Crystal; Symmetry; Case; Functional; Remark; Surface energy [J/m²]
AlGa2Y6 (10-10) surface; P-62m, hexagonal; film 13.5 angstroms in thickness; r2SCAN meta-GGA; -; 0.98
Tl2PdClBr3; Amm2; (010) surface, 10.1 Å film; r2SCAN+SOC; doubtful: it includes the strain energy of another functional's geometry; 0.16
SnAg2Au (100) surface; I-4m2, tetragonal; film 6.5 angstroms in thickness; r2SCAN+rVV10; -; 1.03
HfY5N6 (010) surface; C2/m, monoclinic; film 15.2 angstroms in thickness; r2SCAN+D3(BJ)-ATM; -; 2.42
Ba3SiI2 (010) surface; Fddd, orthorhombic; film 10.4 angstroms in thickness; r2SCAN meta-GGA; -; 0.29
CuCo5 (11-20) surface; P-6m2, hexagonal; film 6.2 angstroms in thickness; HISS; doubtful: it includes the strain energy of another functional's geometry; 1.10
Eu2CN2Cl2 (100) surface; C2/m, monoclinic; film 4.7 angstroms in thickness; HSE12; doubtful: it includes the strain energy of another functional's geometry; 0.64
Zr3Ti2Ag; P4/mmm; (110) surface, 6.5 Å film; r2SCAN+SOC; -; 1.68
InAg2MgBa (100) surface; I-4m2, tetragonal; film 6.8 angstroms in thickness; r2SCAN+SOC; doubtful: it includes the strain energy of another functional's geometry; 0.68
Zn5PtY6 (010) surface; Cmmm, orthorhombic; film 22.3 angstroms in thickness; r2SCAN meta-GGA; -; 1.19
ZnHg2Te3 (100) surface; I-4m2, tetragonal; film 4.5 angstroms in thickness; r2SCAN meta-GGA; -; 0.16
Ni2Si (dinickel silicide); Pmmn, orthorhombic; (010)-oriented surface, film 7.5 angstroms in thickness; GGA-PBEsol; -; 2.19
V3Mo3Al; P-1; (001) surface, 11.4 Å film; r2SCAN meta-GGA; -; 2.60
Pd2NbZr3 (101) surface; P4/mmm, tetragonal; film 12.7 angstroms in thickness; GGA-PBEsol; -; 2.17
ordered Zr0.2Ti0.8 (101) surface; I4/m, tetragonal; film 10.5 angstroms in thickness; MS-B86bl; doubtful: it includes the strain energy of another functional's geometry; 1.99
RbSnCl3; P21/m; (100) surface, 5.5 Å film; GGA-PBEsol; -; 0.11
BiMnO3; Pnma; (001) surface, 10.8 Å film; BEEF-vdW; doubtful: it includes the strain energy of another functional's geometry; 0.71
Ni3Co2 (110) surface; I4/mmm, tetragonal; film 6.9 angstroms in thickness; GGA-PBEsol; -; 2.80
Cu4Ni3 (100) surface; C2/m, monoclinic; film 16.1 angstroms in thickness; PET-OMat-S (machine-learned potential); -; 2.07
KSrRhH6; F-43m; (110) surface, 10.8 Å film; r2SCAN meta-GGA; -; 0.44
InGaNAs; Pmc21; (110) surface, 16.4 Å film; PET-OMAD-S (machine-learned potential); -; 0.65
ZrTiO4; P-421m; (100) surface, 9.4 Å film; rigid-ion Morse (force field); -; 2.12
Bi3ScSe6 (010) surface; P2_1/m, monoclinic; film 8.0 angstroms in thickness; DFT-LDA; doubtful: it includes the strain energy of another functional's geometry; 0.48
CuPt2Ti (110) surface; P4/mmm, tetragonal; film 11.4 angstroms in thickness; DFT-LDA; doubtful: it includes the strain energy of another functional's geometry; 1.74